r²SCAN run on Ir5Sn7 in I4mm, (211) surface, ending in Sn over IrSn and, on the other side, ending in Sn over IrSn2 finished: mean surface energy = 1.16 J/m², mean tensile surface stress averaged over directions = 1.5 N/m
r²SCAN run on lanthanum platinum boride (LaPt2B) in P6_222, (0001) facet, outermost layer LaPt2, subsurface B and, on the other side, outermost layer B, subsurface LaPt2 finished: mean surface energy = 1.43 J/m², mean tensile surface stress averaged over directions = 0.5 N/m
r2SCAN+rVV10 run on ThRhSb in F-43m, (100) surface, ending in Rh over ThSb and, on the other side, ending in ThSb over Rh finished: mean surface energy = 1.45 J/m², mean tensile surface stress averaged over directions = 0.8 N/m
r²SCAN run on Dy5Tl3 in P63/mcm, (10-10) surface, ending in Dy over Dy and Tl and, on the other side, ending in DyTl over Dy finished: mean surface energy = 1.09 J/m², mean tensile surface stress averaged over directions = 0.5 N/m
r²SCAN run on lutetium copper oxide (Lu2Cu2O5) in Pna2_1, (001) facet, outermost layer a half-occupied layer of O, subsurface Cu finished: mean surface energy = 1.17 J/m², empty surface states below conduction bottom = 0.78 eV, mean tensile surface stress averaged over directions = -0.5 N/m
r²SCAN run on Pd3Zn5 intermetallic in Cmmm, (110) facet, outermost layer 2 Zn, subsurface Pd and, on the other side, outermost layer Pd, subsurface Zn finished: mean surface energy = 1.37 J/m², mean tensile surface stress averaged over directions = 1.1 N/m
r2SCAN+rVV10 run on ordered InSb0.125As0.875(100) in F-43m, outermost layer a half-occupied layer of In, subsurface 4 As and, on the other side, outermost layer a half-occupied layer of In, subsurface SbAs3 finished: mean surface energy = 0.81 J/m², mean tensile surface stress averaged over directions = 0.4 N/m
r²SCAN run on lithium vanadium sulfide (LiVS2) in P-3m1, (10-11) facet, outermost layer Li, subsurface S and, on the other side, outermost layer S, subsurface V finished: mean surface energy = 0.70 J/m², mean tensile surface stress averaged over directions = 0.3 N/m
r2SCAN+U run on potassium cobalt oxide (K6Co2O5) in P4_2/mnm, (111) facet, outermost layer K2O, subsurface K and, on the other side, outermost layer K, subsurface K and 2 K finished: mean surface energy = 0.34 J/m², filled surface states above valence top = 0.23 eV, empty surface states below conduction bottom = 0.99 eV, mean tensile surface stress averaged over directions = 0.4 N/m
r²SCAN run on iron boride (Fe3B4) in Immm, (011) facet, outermost layer Fe, subsurface B and, on the other side, outermost layer B, subsurface Fe finished: mean surface energy = 2.82 J/m², mean tensile surface stress averaged over directions = 2.4 N/m
r2SCAN+rVV10 run on La2Bi intermetallic in I4/mmm, (101) facet, outermost layer Bi, subsurface La and, on the other side, outermost layer La, subsurface La and La finished: mean surface energy = 1.01 J/m², mean tensile surface stress averaged over directions = 1.2 N/m
r²SCAN run on yttrium silicide (Y4Si3) in I-43d, (211) facet, outermost layer a half-occupied layer of Y, subsurface Y and Si finished: mean surface energy = 1.38 J/m², mean tensile surface stress averaged over directions = 0.6 N/m
r²SCAN run on yttrium cobalt boride (YCo4B) in P6/mmm, (10-11) facet, outermost layer Co, subsurface Co and 2 Co and, on the other side, outermost layer Y, subsurface Co finished: mean surface energy = 2.19 J/m², mean tensile surface stress averaged over directions = 0.9 N/m
r²SCAN run on lanthanum iridium arsenide (LaIrAs) in I4_1md, (101) facet, outermost layer La, subsurface Ir and, on the other side, outermost layer La, subsurface As finished: mean surface energy = 1.19 J/m², mean tensile surface stress averaged over directions = 1.0 N/m
r²SCAN run on ordered Ba0.5Sr0.5HfO3(001) in I-42m, outermost layer BaSrO2, subsurface Hf2O4 and, on the other side, outermost layer Hf2O4, subsurface BaSrO2 finished: mean surface energy = 1.25 J/m², filled surface states above valence top = 0.82 eV, mean tensile surface stress averaged over directions = 1.4 N/m
r²SCAN run on Y8SiSe4S3(0001) in R-3m, outermost layer a half-occupied layer of Se, subsurface 4 Y finished: mean surface energy = 1.12 J/m², mean tensile surface stress averaged over directions = 0.8 N/m
r²SCAN run on praseodymium bismuth oxide (Pr2BiO2) in I4/mmm, (001) facet, outermost layer Pr, subsurface 2 O and, on the other side, outermost layer Bi, subsurface Pr finished: mean surface energy = 1.23 J/m², mean tensile surface stress averaged over directions = -0.6 N/m
r2SCAN+rVV10 run on copper titanium tin sulfide (CuTiSn2S5) in Cmc2_1, (021) facet, outermost layer S, subsurface Sn and, on the other side, outermost layer S, subsurface S and S finished: mean surface energy = 0.42 J/m², mean tensile surface stress averaged over directions = 0.9 N/m
r²SCAN run on CaRu2GeC(001) in Cmcm, outermost layer Ru, subsurface C and, on the other side, outermost layer CaGe, subsurface Ru finished: mean surface energy = 1.64 J/m², mean tensile surface stress averaged over directions = 1.3 N/m
r²SCAN run on rhodium gallium arsenide (Rh5Ga2As) in Pbam, (010) facet, outermost layer Rh, subsurface Ga and, on the other side, outermost layer RhAs, subsurface Rh finished: mean surface energy = 1.90 J/m², mean tensile surface stress averaged over directions = 3.1 N/m
r²SCAN run on strontium ruthenium oxide (SrRuO3) in C222_1, (001) facet, outermost layer a half-occupied layer of O, subsurface SrO, O and Ru and, on the other side, outermost layer a half-occupied layer of O, subsurface Ru finished: mean surface energy = 1.44 J/m², mean tensile surface stress averaged over directions = -0.8 N/m
r²SCAN run on yttrium silver silicide (YAgSi) in P-62m, (0001) facet, outermost layer Ag3Si2, subsurface Y3Si and, on the other side, outermost layer Y3Si, subsurface Ag3Si2 finished: mean surface energy = 1.75 J/m², mean tensile surface stress averaged over directions = 1.1 N/m
r2SCAN+rVV10 run on ordered HgTe0.25Se0.75(100) in Pmn2_1, outermost layer Hg2TeSe, subsurface Hg2Se2 and, on the other side, outermost layer Hg2Se2, subsurface Hg2TeSe finished: mean surface energy = 0.24 J/m², mean tensile surface stress averaged over directions = 0.2 N/m
r2SCAN+rVV10 run on Mo3Te2Se2S2(0001) in P3m1, outermost layer S, subsurface Mo, S and Te and, on the other side, outermost layer Se, subsurface Mo, Se and Te finished: mean surface energy = 0.19 J/m², cleavage energy = 23.7 meV/Å², mean tensile surface stress averaged over directions = 0.0 N/m
r2SCAN+rVV10 run on Cu2CdSnTeSe3(20-1) in Cm, outermost layer CdSe2, subsurface Sn and, on the other side, outermost layer Cu2TeSe, subsurface Sn finished: mean surface energy = 0.53 J/m², mean tensile surface stress averaged over directions = 0.7 N/m
r²SCAN run on Ti6PdSb in Pm-3, (100) surface, ending in Ti2Sb over Ti and, on the other side, ending in Ti over Ti2Pd finished: mean surface energy = 1.77 J/m², mean tensile surface stress averaged over directions = 1.4 N/m
r²SCAN run on L12 TiPt3(110) in Pm-3m, outermost layer TiPt, subsurface 2 Pt and, on the other side, outermost layer 2 Pt, subsurface TiPt finished: mean surface energy = 2.38 J/m², mean tensile surface stress averaged over directions = 1.2 N/m
r²SCAN run on HfRh4Zn2Ga intermetallic in P4/mmm, (100) facet, outermost layer HfRh2Zn, subsurface Rh2ZnGa and, on the other side, outermost layer Rh2ZnGa, subsurface HfRh2Zn finished: mean surface energy = 2.03 J/m², mean tensile surface stress averaged over directions = 3.0 N/m
r²SCAN run on perovskite-type ScRh3B(111), outermost layer B, subsurface ScRh3 and, on the other side, outermost layer ScRh3, subsurface B finished: mean surface energy = 2.31 J/m², mean tensile surface stress averaged over directions = 1.7 N/m
r²SCAN run on ordered ZnSn0.5Si0.5P2(001) in I-4, outermost layer a half-occupied layer of ZnSn, subsurface 2 P finished: mean surface energy = 1.07 J/m², empty surface states below conduction bottom = 0.31 eV, mean tensile surface stress averaged over directions = 2.2 N/m
r²SCAN run on cubic Laves phase SrRh2(111), outermost layer Rh, subsurface Sr and, on the other side, outermost layer Sr, subsurface 3 Rh finished: mean surface energy = 1.21 J/m², mean tensile surface stress averaged over directions = 2.3 N/m
r²SCAN run on ordered Mg0.25Cd0.25Zn0.5O(110) in I-42m, outermost layer MgCdO2, subsurface O and, on the other side, outermost layer O, subsurface 2 Zn finished: mean surface energy = 1.16 J/m², mean tensile surface stress averaged over directions = -0.6 N/m